Compound  Symmetry  Functional  Result
Bi2GaCa2  Cmc21  r2SCAN+rVV10  calculated band gap Eg 0.00 eV
BiSn3Sc2  I41/amd  r2SCAN  Drude plasma energy ħΩ_p 3.99 eV; Fermi velocity vF (rms) 5.93 ×10⁵ m/s; bulk resistivity × electron mean free path 19.8 ×10⁻¹⁶ Ω m²; smallest principal plasma frequency 2.61 eV; highest plasma frequency ωp in any direction 4.53 eV; ρ0λ along the best axis 15.8 ×10⁻¹⁶ Ω m²
N4H18Te2O10F6S2  P1  r2SCAN+rVV10  stiffness coefficient c11 40.9 GPa; stiffness coefficient c12 20.0 GPa; stiffness coefficient c13 16.2 GPa; stiffness coefficient c22 54.5 GPa; stiffness coefficient c23 21.4 GPa; stiffness coefficient c33 34.8 GPa
Rh5Hf6Mg  Immm  r2SCAN  density of states at the Fermi level with spin-orbit coupling 0.58 per eV per atom; binding energy per atom relative to free atoms (SOC included) 6.04 eV atom⁻¹
Ca2Mg2PuN4  C2/m  r2SCAN  modulus of the Pu atomic spin moment with SO coupling 3.40 μB
Nb2Ca4O9  P21/c  HSE06  calculated direct band gap 4.65 eV; calculated E_gap with SO coupling 4.60 eV
Ga3BaGe  I4mm  r2SCAN  L* 81; CIELAB a* 1; b* (CIELAB color) -3; C*ab 3
Sn3Sc2Y3  P63/mcm  r2SCAN  mean Y Bader volume 19.8 Å³; mean Sc Bader volume 13.6 Å³; mean Sn Bader volume 40.0 Å³
RhRu3  P63/mmc  r2SCAN  position of the reflectivity dip 700 nm; reflectivity at the dip 68 %
MnZn3F8  Cm  r2SCAN+U  stiffness coefficient c11 105 GPa; stiffness coefficient c12 53.8 GPa; stiffness coefficient c13 60.1 GPa; stiffness coefficient c22 121 GPa; stiffness coefficient c23 57.2 GPa; stiffness coefficient c33 134 GPa
Sn4VMg  I4/mcm  r2SCAN  atomic volume 23.1 Å³/atom
Bi8K2Se13  C2/m  r2SCAN+rVV10 shifted to the HSE06 gap  refractive index at 589 nm at 11° to the c axis 4.38; n (λ = 589 nm, E at 12° to a) 4.69; real part of the refractive index for E ∥ b at 589 nm 5.37
Tl2OsBr4F2  C2/m  r2SCAN+rVV10  ΔE to next VB (same spin) 0.40 eV
IrRh5Fe6  Immm  r2SCAN  Bader partial charge averaged over Fe sites 0.70 e; Bader partial charge averaged over Rh sites -0.64 e; Bader partial charge averaged over Ir sites -1.03 e
Pt4Pd3V  C2/m  r2SCAN  net spin moment 0.00 Bohr magnetons per atom
GaAgLa  Imm2  r2SCAN  silver electric field gradient (Vzz) 16.9 ×10²¹ V/m²; quadrupole asymmetry parameter for silver 0.12; gallium electric field gradient (Vzz) 3.60 ×10²¹ V/m²; quadrupole asymmetry parameter for gallium 0.25; magnitude of the Ga quadrupole coupling constant 14.9 MHz; highest NQR transition frequency for Ga 7.52 MHz